At the PBEsol level, Ti3Ta (space group Cmcm, orthorhombic) (on the lattice of Ti3V) shows a density of states within about 0.2 eV of the Fermi level of 1.248 states/eV per atom.

At the r2SCAN level, Al3BN4 (space group P-43m, cubic) shows a formation energy of -1.31 eV/atom.

According to PBEsol, ordered Mg0.5Hg0.5GeAs2 (space group I-4, tetragonal) (+1.2% uniaxial strain along [001]) has an energy relative to the unstrained cell of 0.471 meV/atom and a uniaxial stress, positive in tension of 0.513 GPa.

According to HSE06, ordered LiBeAs0.25P0.75 (space group Imm2, orthorhombic) has a density of 2.244 g/cm³, a mean distance to the nearest neighbour of 2.325 Å, a lattice constant a of 3.649 Å, a lattice constant b of 14.87 Å, a lattice constant c of 6.320 Å and a mean distance from the Li site to its 12 nearest neighbours of 2.809 Å.